First-principles data

With PBE0-D3(BJ), we obtain for gaseous WF2 (remark: spin-orbit coupling is treated only roughly; a ground state's spin is unsure) an energy of the quintet relative to the triplet of 2.1 kJ/mol and an E(BS singlet) − E(triplet) of 23.1 kJ mol⁻¹.

Calculations on gaseous TaCl with ωB97M(2)//PBE0-D3(BJ) (remark: spin-orbit coupling is treated only roughly; a ground state's spin is unsure; the program warned about an electronic state) yield an energy of the quintet relative to the triplet of 10.8 kJ/mol and an E(BS singlet) − E(triplet) of 31.2 kJ mol⁻¹.

Calculations on gaseous TaH with ωB97M-V//PBE0-D3(BJ) (remark: spin-orbit coupling is treated only roughly; a ground state's spin is unsure) yield an energy of the quintet relative to the triplet of 14.5 kJ/mol and an E(BS singlet) − E(triplet) of 32.5 kJ mol⁻¹.

With ωB97M-V//PBE0-D3(BJ), we obtain for gaseous CoI3 (remark: spin-contaminated; a ground state's spin is unsure; the program warned about an electronic state) an energy of the quintet relative to the triplet of 20.9 kJ/mol.